Ta2Ni3S8 (Pbam); r2SCAN meta-GGA; B/G ratio: 1.20; longitudinal sound velocity v_L: 3.83 km/s; shear sound velocity: 2.41 km/s; Debye sound velocity v_D: 2.65 km/s; Debye temp.: 296 K; minimal lattice thermal conductivity (k_min): 0.68 W m-1 K-1
intermetallic Y3Co2Ga (No. 123); r2SCAN meta-GGA; magnitude of C_Q(Ga): 16.7 MHz; frequency of the uppermost Ga NQR line: 8.37 MHz
Ra2AsCl (No. 166); HSE06 hybrid DFT; theoretical band gap: 1.79 eV
BaMgZnO3 (Cmcm); r2SCAN meta-GGA; minimum zinc–oxygen bond distance d_min: 1.97 Å; minimum magnesium–oxygen bond distance d_min: 1.98 Å; minimum barium–oxygen bond distance d_min: 2.78 Å
intermetallic CaYGa3 (No. 63); r2SCAN meta-GGA; average Ca Bader charge: 1.34 e; average Y Bader charge: 1.66 e; average Ga Bader charge: -1.00 e
intermetallic CaMg5Zn2 (No. 71); r2SCAN meta-GGA; average Ca Bader charge: 1.34 e; average Mg Bader charge: 0.96 e; average Zn Bader charge: -3.07 e
NaGaBr3 (P21/m); r2SCAN+rVV10; ΔE_f: -1.26 eV/atom
C16H9CrMnO7 (No. 2); r2SCAN+rVV10; V/N: 11.1 Å3/atom
CsAc(HF2)2F2 (No. 15); r2SCAN shifted to the HSE06 gap; long-wavelength refractive index: 1.50; electronic contribution to the dielectric constant: 2.26; 589 nm refractive index: 1.51; Δn(λ → ∞): 0.040; birefringence (λ = 589 nm): 0.041; Abbe coefficient: 99
copper indium germanide (Cu6InGe) (No. 25); r2SCAN meta-GGA; interband imaginary permittivity ε″ at 3 eV: 11; interband imaginary permittivity ε″ at 5 eV: 6.9
silver rhodium fluoride (Ag3RhF6) (No. 14); r2SCAN meta-GGA; average Bader volume per Ag atom: 18.2 Å3; average Bader volume per Rh atom: 11.7 Å3; average Bader volume per F atom: 12.3 Å3
intermetallic SrAu3Ga3 (No. 59); r2SCAN meta-GGA; density of states at the Fermi level: 0.34 per eV per atom
holmium antimonide (Ho5Sb3) (No. 193); r2SCAN+rVV10 (remark: metallic, and in good metals electrons carry most of the heat); B/G ratio: 1.76; longitudinal sound velocity v_L: 3.79 km/s; shear sound velocity: 2.16 km/s; Debye sound velocity v_D: 2.40 km/s; Debye temp.: 240 K; minimal lattice thermal conductivity (k_min): 0.51 W m-1 K-1
magnesium niobium nitride (Mg5Nb3N8) (No. 166); r2SCAN meta-GGA; interband imaginary permittivity ε″ at 3 eV: 5.4; interband imaginary permittivity ε″ at 5 eV: 3.8
titanium zinc antimonide (Ti2ZnSb3) (No. 115); r2SCAN meta-GGA; minimum zinc–antimony bond distance d_min: 2.71 Å; minimum titanium–antimony bond distance d_min: 2.86 Å
AlB2-type ytterbium disilicide; r2SCAN meta-GGA; number of electrons in occupied 5d states per Yb atom: 2.2; occupied Yb 5d band center relative to the Fermi level: -4.02 eV; number of electrons in occupied 4f states per Yb atom: 13.7; occupied Yb 4f band center relative to the Fermi level: -0.68 eV; number of electrons in occupied 3p states per Si atom: 2.8; occupied Si 3p band center relative to the Fermi level: -4.36 eV
intermetallic Cu7GaAl4 (No. 2); r2SCAN meta-GGA; bulk resistivity times mean free path along the axis where the product is largest: 14.6 ×10⁻¹⁶ Ω m²
lanthanum manganese platinum germanide (La2MnPt4Ge3) (No. 115); r2SCAN meta-GGA; magnitude of C_Q(Mn): 25.1 MHz; frequency of the uppermost Mn NQR line: 7.52 MHz
zirconium tungsten germanide (ZrWGe) (No. 62); r2SCAN meta-GGA; Zr 4d projected DOS at the Fermi level (states/eV per Zr atom): 0.51; W 5d projected DOS at the Fermi level (states/eV per W atom): 0.49; Ge 4s projected DOS at the Fermi level (states/eV per Ge atom): 0.007; Ge 4p projected DOS at the Fermi level (states/eV per Ge atom): 0.078
La4N2SeS2 (No. 12); r2SCAN+rVV10; compression modulus: 43 GPa
KCu2H3P2O8F2 (No. 12); r2SCAN meta-GGA; hole effective mass along the b axis: 3.9 m_e; effective hole mass parallel to a: 4.9 m_e
Eu8In3 (P-1); r2SCAN meta-GGA (remark: metallic, and in good metals electrons carry most of the heat); B/G ratio: 1.68; longitudinal sound velocity v_L: 2.50 km/s; shear sound velocity: 1.44 km/s; Debye sound velocity v_D: 1.60 km/s; Debye temp.: 145 K; minimal lattice thermal conductivity (k_min): 0.28 W m-1 K-1
Rb8HBr3Cl4 (R-3m); r2SCAN+rVV10; m* of holes parallel to the (001) plane: 26 m_e
potassium metagallate (No. 61); r2SCAN meta-GGA; number of electrons in occupied 3p states per K atom: 5.9; K 3p-band center vs. VBM (occupied states): -11.61 eV; number of electrons in occupied 4s states per Ga atom: 0.5; Ga 4s-band center vs. VBM (occupied states): -4.91 eV; number of electrons in occupied 4p states per Ga atom: 0.9; Ga 4p-band center vs. VBM (occupied states): -2.58 eV